Ba₂LaTaS₆ (R3̄, rhombohedral) by r2SCAN+D3(BJ) -> ΔH_f -2.08 eV atom⁻¹
MgSnSbBi (R3m, rhombohedral) by MS2 (remark: doubtful: it includes the strain energy of another functional's geometry) -> ΔH_f 0.04 eV atom⁻¹
ZrV₃C₂N₂ (Pmmm, orthorhombic) by hybrid DFT (HSE06) (remark: doubtful: it includes the strain energy of another functional's geometry) -> ΔH_f -0.87 eV atom⁻¹
In₂GaBSbP₃ (Pmm2, orthorhombic) by DFT-PBEsol -> ΔH_f -0.04 eV atom⁻¹
CaIn₂Te₄ (Cccm, orthorhombic) by DFT-PBEsol -> ΔH_f -0.65 eV atom⁻¹
Ti2NbGe2Si4 (C222) by DFT (r2SCAN) -> ΔH_f -0.46 eV atom⁻¹
ordered Hf₀.₅Ti₀.₅Ni₃ (P6̄m2, hexagonal) by DFT-PBEsol -> ΔH_f -0.50 eV atom⁻¹
ordered Ga₀.₄Al₀.₆P₀.₈As₀.₂ (Imm2, orthorhombic) by DFT-PBEsol -> ΔH_f -0.48 eV atom⁻¹